First-principles data

Q: What does HISS give for a ruthenium interstitial defect in monoclinic HfO2 (P21/c, #14) (net magnetization 0 μB (q = 0), 1 μB (q = -1), metastable geometry for q = 0) (remark: a lower electronic state was found; one charge is never the lowest (negative U); the host also self-traps holes; such values missed their lab check)?
A: The vertical emission energy for radiative hole capture at charge state -1 is 3.56 eV.